rMS-RPBEl gives silver-site magnesium in W4Ag (No. 87) (1 out of 5) an electronic density of states near the Fermi level (within about 0.4 eV) of 0.763 states/eV per atom.
DD-r2SCANH predicts that SrZrO3 (No. 26) has a threshold energy for strong absorption (10 per micrometer) of 6.484 eV, a spectral reflectance at 589 nm of 11.20 %, a n at 589 nm of 2.006, an absorption index k at 589 nm of 0.000, a n at 193 nm of 2.655 and an absorption index k at 193 nm of 0.104.
r2SCAN+SOC gives a neutral titanium vacancy (site 2 of 4) in Ti9ZnIn2 (No. 123) (24-atom cell, μ_i = μ_i(pure element)) (remark: doubtful: it includes the strain energy of another functional's geometry) an E_form of 1.89 eV.
HSEsol predicts that W3MoCrN5 (No. 156) (remark: doubtful: the cell's symmetry or starting geometry may have kept it from a lower structure) has an electronic density of states near the Fermi level (within about 0.4 eV) of 0.485 states/eV per atom.
hybrid DFT (HSE06) gives V3FeGaSe8 (No. 160) a maximum atom-resolved spin moment of 3.268 μB.
r2SCAN+rVV10 predicts that the (100) surface of CaFeO3 (Pnma) (5.3 Å film) has a magnetization M of 0.80 μB/atom.
DFT (LDA) predicts that the (100) surface of NpRu2Si2 (I4/mmm) (8.2 Å film) has a surface energy of 2.43 J m⁻².
DFT-PBEsol gives Co4Fe3Ni (No. 115) a volume per atom of 10.7 A^3/atom.
DFT (r2SCAN) gives Na3CuHg2Ge2S8 (No. 5) a m_h* (harmonic average over directions) of 0.823 m_0 and an enthalpy of mixing ΔH_mix from the I-42m end members Na2HgGeS4 and Cu2HgGeS4 of 24.83 meV atom⁻¹.
DFT-PBEsol gives scandium-site yttrium in K3ScCl6 (No. 148) (1 out of 4) a substitution energy E_sub of -0.62 eV.
DFT-PBEsol predicts that HfTiCoIn(110) (No. 99) (t_film = 4.2 Å) has a workfunction of 4.04 eV.
HSEsol predicts that PbHfO3(010) (No. 11) (t_film = 8.6 Å) has a conduction band minimum below the vacuum level of 1.98 eV.